Within transition-state theory on HSE06-D3(BJ)//r²SCAN+rVV10, the etch step (*Ge)GeH2Cl + HF(g) → *GeH + GeH2ClF(g) (HF breaking the last Ge-Ge back bond) on (111) surface of germanium with every outermost atom terminated by a single hydrogen atom (1.25 nm² surface cell) (remark: r2SCAN+rVV10 missed its lab check on barriers) is found to have a log10 of the rate of passage through the TS in s⁻¹ per free site from the gas-phase reactant at 1 Torr and 25 °C of -26.4, a log10 of the rate of passage through the TS in s⁻¹ per free site from the gas-phase reactant at 1 Torr and 250 °C of -13.8, a log10 of the rate of passage through the TS in s⁻¹ per free site from the gas-phase reactant at 1 Torr and 600 °C of -7.1, a common logarithm of the rate coefficient in s⁻¹ for crossing the barrier from the adsorbed state at 25 °C of -21.4, a common logarithm of the rate coefficient in s⁻¹ for crossing the barrier from the adsorbed state at 250 °C of -7.1 and a common logarithm of the rate coefficient in s⁻¹ for crossing the barrier from the adsorbed state at 600 °C of 0.5. The etch step NF3(g) → F (on 1 Ru) + NF2 (on 1 Ru) (NF3 breaking its N-F bond) on bare RuO2(110) (1.18 nm² cell) was studied in transition-state theory on RPBE//r²SCAN+rVV10 (remark: not checked against measurements; its electronic state is in doubt; r2SCAN+rVV10's magnetism here may be an artefact), where its lg(r/s⁻¹) per free surface site at 600 °C, starting from the gas at a pressure of 1 Torr equals -1.0. Within transition-state theory on RPBE//r²SCAN+rVV10, the etch step (*N)2(*NH)SiH + HF(g) → (*N)2(*NH)SiF + H2(g) (HF replacing H) on β-Si₃N₄ (0001) slab, Si-H coverage 6.0 nm⁻² and NH coverage 6.0 nm⁻² (1.50 nm² surface cell) (remark: r2SCAN+rVV10 missed its lab check on barriers) is found to have a log10 of the rate of passage through the TS in s⁻¹ per free site from the gas-phase reactant at 1 Torr and 25 °C of -20.9, a log10 of the rate of passage through the TS in s⁻¹ per free site from the gas-phase reactant at 1 Torr and 250 °C of -10.8 and a log10 of the rate of passage through the TS in s⁻¹ per free site from the gas-phase reactant at 1 Torr and 600 °C of -5.3. The reaction Si2Cl6 → SiCl3* + SiCl3* (dissociative adsorption; SiCl3 = trichlorosilyl) on bare TiO₂ anatase (101) (1.16 nm² supercell) was studied in transition-state theory on r²SCAN+rVV10 (remark: this method missed its lab check on barriers), where its lg(r/s⁻¹) per vacant site for reaction from the gas phase at 100 °C and 1 Torr equals -6.4, its lg(r/s⁻¹) per vacant site for reaction from the gas phase at 200 °C and 1 Torr equals -5.2, its lg(r/s⁻¹) per vacant site for reaction from the gas phase at 300 °C and 1 Torr equals -4.4, its lg(r/s⁻¹) per vacant site for reaction from the gas phase at 400 °C and 1 Torr equals -3.8, its common logarithm of the rate coefficient in s⁻¹ for reaction from the adsorbed state at T = 100 °C equals -3.7 and its common logarithm of the rate coefficient in s⁻¹ for reaction from the adsorbed state at T = 200 °C equals -0.2. The reaction Bi(CH3)3(g) → Bi(CH3)2* + CH3* (dissociative adsorption; Bi(CH3)2 goes to the P atom and CH3 to the In atom) at two bonded surface atoms (bare In and bare P) on InP(110) (clean surface) (1.47 nm² supercell) was studied in transition-state theory on rev-vdW-DF2//r²SCAN+rVV10 (remark: r2SCAN+rVV10 missed its lab check on barriers), where its lg(r/s⁻¹) per vacant site for reaction from the gas phase at 400 °C and 1 Torr equals -3.1, its lg(r/s⁻¹) per vacant site for reaction from the gas phase at 550 °C and 1 Torr equals -2.3, its lg(r/s⁻¹) per vacant site for reaction from the gas phase at 700 °C and 1 Torr equals -1.8, its common logarithm of the rate coefficient in s⁻¹ for reaction from the adsorbed state at T = 400 °C equals 3.0, its common logarithm of the rate coefficient in s⁻¹ for reaction from the adsorbed state at T = 550 °C equals 4.7 and its common logarithm of the rate coefficient in s⁻¹ for reaction from the adsorbed state at T = 700 °C equals 5.9. Within transition-state theory on HSE06-D3(BJ)//r²SCAN+rVV10 with a ωB97M-V cluster correction, the reaction O-GaEt(OH)* + H2O → O-Ga(OH)2* + C2H6 (co-reactant's ligand exchange; following O-H* + GaEt3 → O-GaEt2* + C2H6 and then O-GaEt2* + H2O → O-GaEt(OH)* + C2H6; the grafted Ga is bonded to one O and one OH of the surface) on α-cristobalite SiO₂(101) surface with 4.9 single silanol groups/nm² (1.63 nm² supercell) (remark: r2SCAN+rVV10 missed its lab check on barriers; a higher saddle may lie on the way) is found to have a lg(r/s⁻¹) per vacant site for reaction from the gas phase at 200 °C and 1 Torr of -9.0, a lg(r/s⁻¹) per vacant site for reaction from the gas phase at 300 °C and 1 Torr of -7.0, a lg(r/s⁻¹) per vacant site for reaction from the gas phase at 400 °C and 1 Torr of -5.6, a common logarithm of the rate coefficient in s⁻¹ for reaction from the adsorbed state at T = 100 °C of -13.0, a common logarithm of the rate coefficient in s⁻¹ for reaction from the adsorbed state at T = 200 °C of -7.3 and a common logarithm of the rate coefficient in s⁻¹ for reaction from the adsorbed state at T = 300 °C of -3.7. Within transition-state theory on RPBE//r²SCAN+rVV10, the reaction AsH3(g) + Cl* → AsH2* + HCl(g) (exchange with a surface group; the molecule's H atom bonds to the surface group's Cl atom, and the rest of the molecule stays on the surface) at a surface Ga atom on otherwise clean (110)-oriented GaSb surface (neighbouring Sb capped by H, 1.58 nm² simulation cell) (remark: not checked against measurements) is found to have a log rate (base 10, s⁻¹ per free site) with the gas at 1 Torr as the initial state, at 400 °C of -1.8, a log rate (base 10, s⁻¹ per free site) with the gas at 1 Torr as the initial state, at 550 °C of -0.8 and a log rate (base 10, s⁻¹ per free site) with the gas at 1 Torr as the initial state, at 700 °C of -0.1. The reaction NH3(g) → NH2* + H* (dissociative adsorption) at two neighbouring top atoms (bare C and bare C) on otherwise H-covered diamond(111) (0.88 nm² cell) was studied in transition-state theory on HSE06-D3(BJ)//r²SCAN+rVV10 (remark: r2SCAN+rVV10 missed its lab check on barriers; a spin crossing wasn't calculated; a structure isn't fully relaxed; its electronic state is in doubt), where its log rate (base 10, s⁻¹ per free site) with the gas at 1 Torr as the initial state, at 700 °C equals 1.8, its log rate (base 10, s⁻¹ per free site) with the gas at 1 Torr as the initial state, at 900 °C equals 2.2 and its log rate (base 10, s⁻¹ per free site) with the gas at 1 Torr as the initial state, at 1100 °C equals 2.5.